Calculated properties

At the r²SCAN level, yttrium manganese carbide (Y2Mn17C2) [P1] shows a nearest-neighbour Mn–C distance of 1.90 Å, a first-neighbor distance r(Mn–Mn) of 2.49 Å and a nearest-neighbour Y–C distance of 2.57 Å. At the r²SCAN level, the Nb-Ni-Al compound Nb2Ni2Al [Cmmm] shows an optical reflectivity R at 450 nm of 57 %, an optical reflectivity R at 550 nm of 57 %, an optical reflectivity R at 633 nm of 57 % and an optical reflectivity R at 650 nm of 57 %. At the r²SCAN level, Na2TbWO4(PO4) [Ibca] shows a nearest-neighbour P–O distance of 1.54 Å, a nearest-neighbour W–O distance of 1.77 Å, a nearest-neighbour Na–O distance of 2.27 Å and a nearest-neighbour Tb–O distance of 2.29 Å. At the r²SCAN level, Ba2Ir3PtSb4 [P-4m2] shows an unscreened intraband plasma energy of 3.93 eV, a lowest of the three principal unscreened plasma energies of 2.26 eV, a lowest plasmon excitation energy of 12.87 eV, a LSPR quality factor −ε′/ε″ (λ = 633 nm) of 0.23, a solar absorptivity of the opaque material of 45 % and a fraction of daylight transmitted by a 10-nm-thick film of 42 %. At the r²SCAN level, cobalt ruthenium zinc germanide (CoRuZnGe) [F-43m] shows a Bader volume averaged over Co sites of 11.3 Å3, a Bader volume averaged over Ru sites of 15.9 Å3, a Bader volume averaged over Zn sites of 10.2 Å3 and a Bader volume averaged over Ge sites of 12.8 Å3. At the r²SCAN level, yttrium iridium boride (Y3Ir7B2) [R-3m] shows a ρλ product along the least favorable axis of 20.1 ×10⁻¹⁶ Ω m². At the r²SCAN+rVV10 level, 1T-vanadium disulfide shows an optical dielectric constant (real part, 633 nm) of 6.2 and an optical dielectric constant (imaginary part, 633 nm) of 14. According to r²SCAN+rVV10, PtTeCl [P42/mmc] has a Bader volume averaged over Pt sites of 19.5 Å3, a Bader volume averaged over Te sites of 27.4 Å3 and a Bader volume averaged over Cl sites of 30.0 Å3.